Computed values

| crystal | space group | functional | density [g cm⁻³] | atomisation energy per atom [eV per atom] | N(EF) [per eV per atom] |
|---|---|---|---|---|---|
| TiTa3Nb2Sn2 | Pmm2 | DFT-PBE | 11.26 | 6.37 | 1.24 |